r²SCAN+rVV10//rev-vdW-DF2 run on SiH3SiHSiH3 on Si-terminated CoSi2(111) with a preadsorbed CO density of 3.6 × 10¹⁴ cm⁻², slab cell with a surface area of 1.12 nm² (remark: the same calculation in rev-vdW-DF2 missed its lab check on clean surfaces; an adsorbed state may be short-lived) finished: ΔE_f [SiH4(g)/H2(g) reference] = -0.92 eV